Calculated properties

[r2SCAN] YMn2O6 (P-31m): C13 = 119.7 GPa, C33 = 214.2 GPa, C44 = 76.26 GPa, largest local magnetic moment (spin contribution) = 2.297 Bohr magnetons, Hill-averaged Poisson ratio = 0.328, polycrystalline longitudinal sound velocity = 7.348 km s⁻¹